{"formula": "YTeSe₄", "sg": "Cmc2₁, #36", "xc": "optB86b-vdW", "magnetization M [μB/atom]": 0.00}
{"formula": "InNbS₂", "sg": "P-6m2, #187", "xc": "DFT (PBE)", "magnetization M [μB/atom]": 0.00}